DFT results

[HSEsol] hexagonal NiSn [P63/mmc], -1.5% [0001] uniaxial strain: theoretical bandgap energy = 0.00 eV
[DFT-HSE06] tetragonal Br2ClCsIn2 [I4/mmm]: theoretical bandgap energy = 2.81 eV
[DFT-HSE06] monoclinic La3O6Y [Cm]: theoretical bandgap energy = 5.38 eV
[DFT-HSE06] cubic AuHfIn [F-43m], -1% (001) biaxial strain: theoretical bandgap energy = 0.59 eV